Calculated properties

Calculations on an O atom (of a hydroxyl; neighbours Zn at 2.01 Å (which has 4 O), Ga at 2.03 Å (5 O), Zn at 2.12 Å (4 O); H at 0.992 Å; 0.99 Å from the defect) at interstitial H (charge +1; as a hydroxyl; nearest metals Ga at 2.4 Å, Zn at 2.4 Å, Zn at 2.6 Å, In at 2.6 Å and In at 2.7 Å) in amorphous In-Ga-Zn oxide (In:Ga:Zn = 3:2:1) with DFT (r2SCAN) (remark: such values missed their lab check; a learned potential made the glass) yield a quadrupole coupling C_Q of ¹⁷O of -4.52 MHz and a field-gradient asymmetry η of 0.78.

Calculations on an isolated pair of neutral Sc and La atoms (lowest electronic state found, head-on collision, by centre-of-mass energy) with scalar-relativistic CCSD(T) (remark: not checked against measurements) yield a distance of closest approach (at 1 eV) of 2.049 Å, a distance of closest approach (at 3 eV) of 1.924 Å, a distance of closest approach (at 10 eV) of 1.709 Å, a distance of closest approach (at 100 eV) of 1.135 Å, a distance of closest approach (at 300 eV) of 0.868 Å and a distance of closest approach (at 1000 eV) of 0.611 Å.

Calculations on the reaction O-H* + Fe(iPr-amd)2 → O-Fe(iPr-amd)* + HiPr-amd (first ligand exchange; iPr-amd = N,N'-diisopropylacetamidinato) on α-cristobalite SiO2(101) with 4.9 single Si-OH groups per nm² (1.63 nm² slab cell) with r²SCAN+rVV10 yield a Bader charge of the reacting O atom at the transition state of -1.51 e, a Bader charge of the reacting H atom at the transition state of 0.62 e and a Bader charge of the reacting Fe atom at the transition state of 1.31 e.

Calculations on an O vacancy near the interface of amorphous Al2O3 on single-layer WSe2 (3.2 Å into the amorphous Al2O3 from interface 1, total charge +1, reaction: H in the O vacancy → the vacancy + H on a nearby anion) with r²SCAN+rVV10 + transition-state theory with a kT/h prefactor (remark: one path at one site in one model; an end point may not be fully relaxed; may include a change elsewhere in the stack; a higher saddle may be missing; not checked against measurements) yield a log10 of the zero-point-corrected forward rate per second (at 125 °C) of -25.3, a log10 of the zero-point-corrected forward rate per second (at 400 °C) of -9.5, a log10 of the zero-point-corrected reverse rate per second (at 125 °C) of 5.9 and a log10 of the zero-point-corrected reverse rate per second (at 400 °C) of 9.0.

With RPBE//rev-vdW-DF2, we obtain for CH* ⟶ C* + H* on Ni2Al3(10-11) with Al termination (remark: not checked against measurements) a reaction energy (each species adsorbed separately) of 0.61 eV.

Calculations on a single Co adatom on two layers of pseudomorphic Co on Rh(111) with r²SCAN+rVV10 (remark: this method missed its lab check on metal adatoms; it's partly embedded in the top layer; the added element's arrangement is assumed) yield an adsorption energy from the free atom (negative if bound) of -4.108 eV.

Calculations on Al on Hf's site next to Y on Zr's site in HfZrO4 (space group Pc) (polar orthorhombic phase, Hf and Zr in alternate (001) planes, charge -1, spin 1/2, about C1 symmetry, nucleus: Hf with 7 O at 2.03 to 2.28 Å, 4.63 Å from the atom with the most spin) with hybrid DFT (HSE06) (remark: this charge is never the stable one) yield a net spin on the atom (in its Voronoi cell) of 0.001 electrons.

With r²SCAN ΔSCF on r²SCAN+rVV10 geometries, we obtain for a Zn atom (in HOZn; bonded to O, and to 3 O of the surface) of the adsorbed product of the step O-ZnEt* + H2O → O-Zn(OH)* + C2H6 (earlier: ZnEt2 binds at O-H and loses Et as C2H6) on hydroxylated β-Ga2O3(010) (5.8 terminal OH/nm², 5.8 bridging OH/nm²) (adsorbed at a surface density of 0.73 × 10¹⁴ per cm²) (remark: not checked against measurements; the product may have lower forms) a core-level Zn 2p3/2 binding-energy shift (relative to Zn bonded to 2 C in gaseous ZnEt2) of -1.21 eV, an initial-state part of the Zn 2p3/2 shift (relative to Zn bonded to 2 C in gaseous ZnEt2) of -0.93 eV and a final-state (screening) part of the Zn 2p3/2 shift (relative to Zn bonded to 2 C in gaseous ZnEt2) of -0.28 eV.

Calculations on a Zn atom (bonded to 4 O; 2.43 Å from the defect) at interstitial H (charge -1; as a hydroxyl; nearest metals Zn at 2.4 Å, Zn at 2.4 Å, Zn at 2.4 Å, Zn at 2.4 Å and In at 2.5 Å) in a-In-Zn-O (cation ratio In:Zn = 1:2) with DFT (r2SCAN) (remark: not checked against measurements; a learned potential made the glass; it may ionize in a larger cell; metals trap two of the electrons, and in HSE06 such forms are almost never as stable as charge +1; without the cell's charged background, about 0.2 eV higher per unit of positive charge; with the core hole its sign may differ) yield an initial-state Zn 1s binding-energy shift (relative to its element's mean in the defect-free film) of -0.10 eV and an initial-state Zn 1s binding-energy shift (relative to the same atom without the defect) of 0.11 eV.

With B3LYP-D4/C-PCM with 12 explicit outer waters, we obtain for aqueous [SbOF3(OH)2]²⁻ (octahedral, singlet) (remark: a structure keeps a stray imaginary mode) a mean bond length from Sb to F of 2.008 Å, a mean bond length from Sb to oxo of 1.903 Å, a mean bond length from Sb to hydroxide of 1.993 Å, a number of hydrogen bonds donated to the outer waters of 2 and a number of hydrogen bonds accepted from the outer waters of 7.

Calculations on gaseous TaF3Cl (name: chlorotrifluorotantalum) with G0W0@ωB97X-D3(BJ)//ωB97X-D3(BJ) (remark: not checked against measurements) yield a binding energy of occupied level 7 (counted from the highest, with levels of like energy grouped) of 16.1 eV, a binding energy of occupied level 8 (counted from the highest, with levels of like energy grouped) of 16.5 eV, a binding energy of occupied level 9 (counted from the highest, with levels of like energy grouped) of 16.9 eV, a binding energy of occupied level 10 (counted from the highest, with levels of like energy grouped) of 17.5 eV, a binding energy of occupied level 11 (counted from the highest, with levels of like energy grouped) of 25.3 eV and a binding energy of occupied level 12 (counted from the highest, with levels of like energy grouped) of 36.4 eV.

Calculations on antimony interstitial in amorphous AlN (q = +1, midgap Fermi level, mean over the most stable site in each supercell) with r²SCAN+rVV10 on r²SCAN geometries (remark: not checked against measurements; a learned potential made the glass; the glass settled further in some cells) yield a solution energy (against bulk Sb) of 2.34 eV and a solution energy (against a free Sb atom) of -0.46 eV.